Calculations on a Hf atom (bonded to 4 Br, and to 2 O of the surface) of intact adsorbed HfBr4 on CH3-terminated amorphous SiO2 (4.1 Si-CH3 nm⁻²) (coverage 0.69 per nm²) with HSE06 ΔSCF on r2SCAN+rVV10 geometries (remark: its lab check passed, but had no case like this; one small patch, and a learned potential made the glass; its calibration, in a metal, may not carry over; less sure for a transition metal in a compound) yield a Hf 4f7/2 BE (vs. E_vac of the adsorbate-free surface, one-point calibration to experiment) of 22.07 eV.